Computed values

Within PBE, RuCr2NbCN (Pm) (SL with (m, n) = (2, 2)) is found to have a mass density of 8.029 g cm⁻³, a lattice parameter a of 6.117 Å, a length of lattice vector b of 3.083 Å and a lattice constant c of 7.107 Å.
Within SevenNet-0 (machine-learned potential), SnZrSi4C2Ge4 (Pmm2) (SL with (m, n) = (1, 1)) is found to have a Voigt–Reuss–Hill shear modulus of 25.66 GPa and an aggregate Young's modulus Y (VRH) of 70.16 GPa.
Within r²SCAN, SnCsIClBr (Pmmm) (SL with (m, n) = (1, 1)) is found to have a mh* (harmonic average over directions) of 0.062 m0.
ordered GeS0.5Te0.25Se0.25 (Pm) (SL with (m, n) = (1, 1)) was studied in PBEsol, where its E_form equals -0.22 eV atom⁻¹.
Within LDA, MnCdO2 (P3m1) (remark: not the ground state) is found to have a net magnetization of 1.20 Bohr magnetons per atom.
Within PBEsol, SnZrGeSiO8 (Pm) (SL with (m, n) = (2, 2)) is found to have an average distance from Sn to its 6 nearest neighbors of 2.045 Å and an average distance from Zr to its 6 nearest neighbors of 2.061 Å.
ZrHfCN (P-6m2) (SL with (m, n) = (2, 2)) was studied in MACE-MPA-0 (machine-learned potential), where its E_form equals -1.27 eV atom⁻¹.
CdHgO2 (P4/mmm) (1 + 1 superlattice) was studied in r²SCAN (remark: doubtful: the average over energy may be far from the value at the Fermi level itself, and can even change the other way), where its electronic DOS in a window of about ±0.4 eV centered on the Fermi energy equals 0.106 states/eV per atom.